Calculated properties

We ran PET-OMAD-S (machine-learned potential) on ilmenite-type MgSnO3 and found that its c44 is 71.04 GPa, its maximum zone-centre phonon frequency ω_max of the modelled cell is 609.8 cm^-1, its ν_VRH is 0.281, its longitudinal sound velocity vl (polycrystalline) is 6.687 km s⁻¹, its isotropic aggregate VS is 3.694 km s⁻¹ and its Debye temperature from elastic constants is 545.3 K.